DFT results

1. CrNaCsCl6 in P312: HSE06 (remark: doubtful: the run may have ended in a false, metastable or unconverged electronic or spin state) softest optical mode frequency at q = 0 (negative if unstable) -145.9 cm⁻¹
2. BeCuGaS3 in Cm: r2SCAN softest optical mode frequency at q = 0 (negative if unstable) 90.71 cm⁻¹
3. In4AlP4Sb in Imm2, +1.5% uniaxial strain along [010], other dimensions held: HSE06 softest optical mode frequency at q = 0 (negative if unstable) 42.69 cm⁻¹
4. NbS2F2 in P-1: rVV10 softest optical mode frequency at q = 0 (negative if unstable) 115.4 cm⁻¹
5. SiO2 in I4/m: PBEsol softest optical mode frequency at q = 0 (negative if unstable) 229.3 cm⁻¹
6. Ca2MgSbBi in Cmc2_1: PET-OMAD-S+D3(BJ) (machine-learned potential) softest optical mode frequency at q = 0 (negative if unstable) 44.98 cm⁻¹, average lattice thermal conductivity at 300 K 1.473 W/(m K), orientation-averaged phonon thermal conductivity at 300 K for isotopically pure material 1.490 W/(m K)
7. Mg4SSe3 in Cm: r2SCAN softest optical mode frequency at q = 0 (negative if unstable) 63.45 cm⁻¹
8. pyrite-type SnO2 in Pa-3: PBEsol+D3 softest optical mode frequency at q = 0 (negative if unstable) 72.90 cm⁻¹
9. Ga2Al2As3Sb in Amm2: PET-MAD-S 1.6 (machine-learned potential) softest optical mode frequency at q = 0 (negative if unstable) 50.71 cm⁻¹, average lattice thermal conductivity at 300 K 27.80 W/(m K), orientation-averaged phonon thermal conductivity at 300 K for isotopically pure material 28.31 W/(m K)
10. AuZn in P-6m2: HSE12s softest optical mode frequency at q = 0 (negative if unstable) 139.9 cm⁻¹
11. Sc2MgO4 in Cmcm: PBEsol softest optical mode frequency at q = 0 (negative if unstable) -35.74 cm⁻¹, average high-frequency dielectric constant 4.563, long-wavelength index of refraction (isotropic average) 2.136
12. Cd4ZnS3Se2 in R3m: r2SCAN softest optical mode frequency at q = 0 (negative if unstable) 25.91 cm⁻¹